* YGaSi (P3m1): r²SCAN nearest neighbours (Ga–Si) 2.38 Å, nearest neighbours (Y–Ga) 3.01 Å
* RbCuInF6 (Imma): r2SCAN+U nearest neighbours (Cu–F) 1.87 Å, nearest neighbours (In–F) 2.06 Å, nearest neighbours (Rb–F) 2.89 Å
* KBaPuO4 (I4mm): r2SCAN+U nearest neighbours (Pu–O) 2.02 Å, nearest neighbours (Ba–O) 2.58 Å, nearest neighbours (K–O) 2.65 Å
* Na2HgCdF6 (P21/c): r²SCAN nearest neighbours (Cd–F) 2.21 Å, nearest neighbours (Hg–F) 2.22 Å, nearest neighbours (Na–F) 2.24 Å
* CuAl6Si2 (P-62m): r²SCAN nearest neighbours (Cu–Al) 2.49 Å, nearest neighbours (Al–Si) 2.51 Å
* Sr2AlPaO6 (P21/c): r²SCAN nearest neighbours (Al–O) 1.93 Å, nearest neighbours (Pa–O) 2.17 Å, nearest neighbours (Sr–O) 2.57 Å
* Hf4Nb2Ga3C3 (C2/c): r²SCAN nearest neighbours (Nb–C) 2.18 Å, nearest neighbours (Hf–C) 2.25 Å, nearest neighbours (Nb–Ga) 2.84 Å
* HfPdAl2 (P4/mmm): r²SCAN nearest neighbours (Pd–Al) 2.63 Å, nearest neighbours (Hf–Al) 2.95 Å
* (H5O2)(BF4) (P21/c): r2SCAN+rVV10 nearest neighbours (H–O) 0.97 Å, nearest neighbours (B–F) 1.39 Å
* ZrNb5Ru6 (P2/m): r²SCAN nearest neighbours (Nb–Ru) 2.66 Å, nearest neighbours (Zr–Ru) 2.68 Å, nearest neighbours (Nb–Nb) 2.72 Å
* LaIn2PuTe4 (P2/m): r2SCAN+rVV10 nearest neighbours (Pu–Te) 3.16 Å, nearest neighbours (La–Te) 3.21 Å, nearest neighbours (In–Te) 3.37 Å
* La3PdN (Pnma): r²SCAN nearest neighbours (La–N) 2.60 Å, nearest neighbours (La–Pd) 2.97 Å
* NaTa(BO3)2 (R-3): r²SCAN nearest neighbours (B–O) 1.37 Å, nearest neighbours (Ta–O) 1.98 Å, nearest neighbours (Na–O) 2.48 Å
* Rb2NaNbSe4 (Fddd): r2SCAN+rVV10 nearest neighbours (Nb–Se) 2.41 Å, nearest neighbours (Na–Se) 2.84 Å, nearest neighbours (Rb–Se) 3.50 Å
* ordered Cs0.8K0.2At (I4/mmm): r2SCAN+rVV10 nearest neighbours (K–At) 3.65 Å, nearest neighbours (Cs–At) 3.81 Å
* ZrSi64 (P-43m): r²SCAN nearest neighbours (Si–Si) 2.31 Å, nearest neighbours (Zr–Si) 2.52 Å